DFT results

CH2CC adsorbed on Al-terminated Ni2Al3(10-11) | rev-vdW-DF2 | nearest-neighbour C_ads–Al_surf distance: 1.94 Å | maximum C-C bond length within the adsorbate: 1.44 Å | C–H bond distance in the adsorbate: 1.10 Å
CH2CHCH2 adsorbed on the Al/Ir-terminated (110) surface of IrAl precovered with Al at 3.9 nm⁻², 1.02 nm² cell | rev-vdW-DF2 | nearest-neighbour C_ads–Al_surf distance: 2.11 Å | C–H bond distance in the adsorbate: 1.10 Å | d(C–C) in the adsorbate: 1.42 Å
CH3 adsorbed on Al/Sc-terminated Al3Sc(111) precovered with 2.5 Me-amd per nm², 2.03 nm² cell, Me-amd: N,N'-dimethylacetamidinate | rev-vdW-DF2 | nearest-neighbour C_ads–Al_surf distance: 2.11 Å | nearest-neighbour C_ads–Sc_surf distance: 2.63 Å | nearest-neighbour H_ads–Sc_surf distance: 2.25 Å | length of the longest C-H bond within the adsorbed species: 1.11 Å
surface-bound CH3N(CH2)CH2 on aluminum-terminated NiAl(100) | rev-vdW-DF2 | nearest-neighbour C_ads–Al_surf distance: 2.05 Å | nearest-neighbour N_ads–Al_surf distance: 2.03 Å | length of the longest C-N bond within the adsorbed species: 1.52 Å
CHCHCHCHC on Al/Cu-terminated θ-CuAl2(101) | rev-vdW-DF2 | nearest-neighbour C_ads–Al_surf distance: 1.97 Å | nearest-neighbour C_ads–Cu_surf distance: 2.13 Å | maximum C-C bond length within the adsorbate: 1.46 Å | length of the longest C-H bond within the adsorbed species: 1.11 Å
AlEt3 adsorbed on bare AlN(10-10), coverage 1.08 per nm², intact | r2SCAN+rVV10 (remark: partly dissociated, with a bond stretched by over 18%; at best metastable, as a reacted form is lower in r2SCAN+rVV10) | shortest interfacial C-Al bond, adsorbate C to substrate Al: 2.08 Å | shortest interfacial Al-N bond, adsorbate Al to substrate N: 1.86 Å | largest change in Al-C bond length on adsorption: 0.416 Å | largest change in C-H bond length on adsorption: 0.018 Å
CH3 adsorbed on Al-terminated RuAl(100) precovered with 2.5 Me-amd per nm², 1.61 nm² cell, Me-amd: N,N'-dimethylacetamidinate | rev-vdW-DF2 | nearest-neighbour C_ads–Al_surf distance: 2.03 Å | C–H bond distance in the adsorbate: 1.10 Å
CH2C adsorbed on the Al/Rh-terminated (110) surface of RhAl precovered with Al at 15.8 nm⁻², 1.01 nm² cell | rev-vdW-DF2 (remark: the surface itself rearranges) | nearest-neighbour C_ads–Al_surf distance: 1.98 Å | d(C–C) in the adsorbate: 1.54 Å | C–H bond distance in the adsorbate: 1.10 Å
Al(CH3)3Cl on η2-CuAl(001), Al/Cu termination, axes chosen so that b < c < a | rev-vdW-DF2 | nearest-neighbour C_ads–Al_surf distance: 2.07 Å | nearest-neighbour Cl_ads–Al_surf distance: 2.45 Å | length of the longest Al-C bond within the adsorbed species: 2.24 Å | Al–Cl bond distance in the adsorbate: 2.31 Å
Al(CH3)3Cl/Al-terminated Al3Ta(110) with an C precoverage of 8.6 nm⁻², 1.4 nm² cell | rev-vdW-DF2 (remark: the surface itself rearranges; the layer rearranges into a lower form than its reference; the layer has a lower arrangement that the search missed; may include a further rebuilding of the surface) | nearest-neighbour C_ads–Al_surf distance: 2.07 Å | nearest-neighbour Cl_ads–Al_surf distance: 2.36 Å | length of the longest Al-C bond within the adsorbed species: 2.24 Å | Al–Cl bond distance in the adsorbate: 2.35 Å
CoCp2 adsorbed on amorphous Al2O3 with 7.2 F per nm², coverage 0.90 per nm², intact | r2SCAN+rVV10 (remark: one small patch, and a learned potential made the glass; the surface is metastable, as it has a lower form) | shortest interfacial C-Al bond, adsorbate C to substrate Al: 2.21 Å | largest change in Co-C bond length on adsorption: 0.122 Å | largest-magnitude change in C-C bond length on adsorption (signed): 0.052 Å